Within MS-PBEl, Nb substituting for Zr (13-fold site) in Zr3AgZn2 in P4/mmm (1 in 12) (remark: doubtful: it includes the strain energy of another functional's geometry) is found to have a substitution energy E_sub of 0.8 eV. Mo substituting for Zn in kesterite-type ZnCu2GeS4 (1 in every 4 substituted) was studied in r2SCAN meta-GGA, where its substitution energy E_sub equals 2.4 eV. hexagonal GaNiZr(10-10) surface in #189 (d_slab = 5.9 Å) was studied in GGA-PBEsol, where its work function equals 3.8 eV. monoclinic ordered PbS0.4Se0.2Te0.4 in #12 was studied in TASK, where its calculated largest gap near EF equals 1.490 eV and its calculated electronic gap between occupied and empty levels equals 1.490 eV. orthorhombic Co17Sb in #38 (closely spaced impurity pair) was studied in r2SCAN meta-GGA, where its mean density of states in a window of roughly ±0.4 eV centred on EF equals 0.827 states/eV per atom, its spin polarisation of the electronic states near the Fermi level equals -63.99 %, its total magnetization of the cell equals 58.57 Bohr magnetons, its highest spin magnetic moment among all atomic sites equals 1.915 Bohr magnetons and its defect–defect interaction energy (negative if attractive) equals 0.587 eV. Within r2SCAN meta-GGA, Sb substituting for Zn (next to 3 S and 1 Te) in rhombohedral ordered ZnS0.25Se0.25Te0.5 in #160 (1 in every 16 substituted) is found to have a substitution energy E_sub of 2.6 eV. Within SOGGA11, rhombohedral Al9Rh2Cu4 in #146 is found to have a mean density of states in a window of roughly ±0.4 eV centred on EF of 0.231 states/eV per atom and an alloy formation enthalpy from the P-3m1 parent compounds Cu2Al3 and Rh2Al3 of -100.2 meV per atom. monoclinic AlZnNi4(1 0 0) surface in #12 (d_slab = 3.8 Å) was studied in GGA-PBEsol, where its mean density of states in a window of roughly ±0.2 eV centred on EF equals 1.061 states/eV per atom. rhombohedral ordered Mg0.25Cd0.75S0.5Se0.5(11-20) surface in #160 (d_slab = 10.5 Å) was studied in AM05, where its E_vac − E_CBM equals 3.9 eV. hexagonal Zr6GeBi2(10-10) surface in #189 (d_slab = 13.2 Å) was studied in r2SCAN meta-GGA, where its work function equals 3.7 eV. The (111) surface of Cs2UBr6 in Fm-3m (19.1 Å film) was studied in r2SCAN meta-GGA (remark: doubtful: the run may have ended in a false, metastable or unconverged electronic or spin state), where its calculated minimum direct band gap equals 0.905 eV. Within TASK, tetragonal Ga5YLa4(1 1 0) surface in #123 (d_slab = 10.3 Å) is found to have a work function of 2.3 eV. The (100) surface of MgCd4S3Te2 in I-4m2 (6.5 Å film) was studied in HSE06 hybrid DFT, where its E_surf equals 0.4 J/m^2. Within rVV10, neutral antisite Mo on the Cu sublattice (next to 9 Al and 3 Mo) in trigonal Al8Cu2MoNb in #149 (36-atom cell, chemical potentials of the pure elements) (remark: doubtful: it includes the strain energy of another functional's geometry) is found to have a formation energy of -1.0 eV. rhombohedral Al3WHf2 in #166 was studied in rev-vdW-DF2, where its mean density of states in a window of roughly ±0.4 eV centred on EF equals 0.636 states/eV per atom. Within r2SCAN meta-GGA, Ag substituting for Cd in rhombohedral InCdSbS in #160 (1 in every 7 substituted) is found to have a lattice parameter along the a axis of 4.393 Å, a lattice constant c of 21.59 Å, an average bond length at the dopant site (4 nearest neighbors) of 2.690 Å and a volume change per atom of -1.286 %.